NiZrGeAs (P4/nmm), Al substituting for Ni, 1 in 8 by r²SCAN+rVV10 => DOS near EF (about ±0.4 eV) 0.449 states/eV per atom
K2VFCl4 (P4/mmm), neutral V vacancy, 32-atom cell by HSE06 (remark: doubtful: the average over energy may be far from the value at the Fermi level itself, and can even change the other way) => DOS near EF (about ±0.4 eV) 0.047 states/eV per atom, spin polarisation near the Fermi level 57.15 %
Al₁₁Re₄ (P1̄), neutral aluminum monovacancy (V(Al)) (site 4 of 6), 30 atoms per supercell by r2SCAN => DOS near EF (about ±0.4 eV) 0.353 states/eV per atom
Ga₂PdY (Cmcm), neutral palladium monovacancy (V(Pd)), 32 atoms per supercell by HSE06 => DOS near EF (about ±0.4 eV) 0.346 states/eV per atom